Calculated properties

Mo(110)-(2×1) with 0.5 ML of O in threefold hollow sites, surface Mo atom (bonded to O and 10 Mo, and to Cl of the adsorbate; 1.1 Å below the adsorbate-free surface's top heavy atom; one of 4 alike) beside reacted HfCl4 (split into Cl3Hf (on Mo and O) and Cl (on Mo)), surface coverage 0.89 nm⁻² by r²SCAN on r²SCAN+rVV10 geometries (remark: other products may be lower) => ground-state Bader charge of Mo 0.32 e, Bader charge on core-ionised Mo, counting the hole's positive charge -0.12 e, spread of the Mo 3d5/2 initial-state shifts across like atoms (highest minus lowest) 0.34 eV